* triclinic FeGe3 in P-1, neutral Ge vacancy (V_Ge) (site 3 of 3), Fe-rich limit, 32-atom supercell: LDA (remark: doubtful: it includes the strain energy of another functional's geometry) formation enthalpy 1.53 eV
* Heusler HfNi2Al, (110) facet, d_slab = 10.6 Å: HSE12s+SOC E_vac − E_F 4.06 eV
* tetragonal Ca4La4Ag16Si15Ge in I4mm: r²SCAN D(E) averaged from about 0.4 eV below to about 0.4 eV above E_F 0.267 states/eV per atom
* orthorhombic MgCd2S2Se in Imm2, (100) facet, d_slab = 10.4 Å: HSE06 ionisation energy 6.64 eV